DFT results

PBE predicts that Pt₂GaSb in #31 has a DOS within ~0.2 eV of E_F of 0.258 states/eV per atom.
PBE predicts that NdNiGe₄ in #65 has a ΔE_f of -0.4 eV atom⁻¹.
LAK gives a sheet of Sb4Se3Te3 (+3% biaxial strain in its plane) (remark: doubtful) an ionization potential of 5.1 eV.
LDA gives MnGa₄ in #229 (remark: doubtful: it includes the strain energy of another functional's geometry) a ΔE_f of -0.2 eV atom⁻¹.
PBEsol gives MnZn in #221 (remark: not the ground state) a DOS within ~0.2 eV of E_F of 0.513 states/eV per atom, a Fermi velocity averaged over the Fermi surface of 3.075 10⁵ m/s, a spin polarization near E_F of -49.80 % and a maximum spin magnetic moment on a single atom of 2.783 Bohr magnetons. Experimentally, Mn0.50Zn0.50 (alloy, β1, CsCl type, Pm-3m) has an ordered moment of 3.4 μB (for Mn, canted, total Mn moment, neutron diffraction).
r2SCAN gives ordered K₂Zn₀.₅Hg₀.₅Cl₄ in #6 a ΔE_f of -1.7 eV atom⁻¹.
PBE gives LaSnScTiO6 in F-43m a ΔE_f of -2.8 eV atom⁻¹.
optB88-vdW predicts that Hf₂Ni₃Si₄ in #64 (+2% equibiaxial strain in (001)) has a DOS within ~0.4 eV of E_F of 0.426 states/eV per atom, a strain energy per atom of 10.02 meV atom⁻¹ and a mean biaxial stress (tension positive) of 5.530 GPa.
r2SCAN+D3(BJ) predicts that Mg₃P₂ in #164 has a calculated minimum direct band gap of 2.654 eV. In experiments on Mg3P2 (Ia-3), the band gap is 1.6 eV (approximate value).
HSE06@PBE predicts that spinel Mg₂GeO₄ (+2% biaxial (110) strain at constant perpendicular cell length) has a calculated bandgap energy of 4.7 eV. Measurements on Mg2GeO4 (spinel, Fd-3m) find an optical gap of 5.1 eV (film, spectroscopic ellipsometry).
SevenNet-0 (machine-learned potential) gives Zr₂VRu₃Si₃ in #38 a compression modulus of 185 GPa.
LDA predicts that CoB in Cmcm (+2.4% uniaxial strain along [100]) has a DOS at the Fermi level of 0.333 states/eV per atom, a Fermi velocity averaged over the Fermi surface of 3.315 10⁵ m/s, a strain energy per atom of 3.541 meV atom⁻¹ and a σ_uniaxial (tensile > 0) of 6.653 GPa.
PBE predicts that Hf₃Si₃P₈ in #5 (remark: doubtful: it includes the strain energy of another functional's geometry) has a ΔE_f of -0.4 eV atom⁻¹.
PBEsol gives ScNi₃ in #221 (using the ScPd₃ cell parameters) a compression modulus of 48 GPa.
HSE06@PBE gives thortveitite-type In₂Ge₂O₇ in #12 (6 GPa) a calculated bandgap energy of 4.0 eV. Experiment gives In2Ge2O7 (C2/m) at ambient pressure a band gap of 4.43 eV.
PBEsol gives ordered Sn₀.₅Si₀.₅O₂ in #3 (uniaxially strained by +0.75% along [010]) a mean atomic volume of 15 Å³ per atom.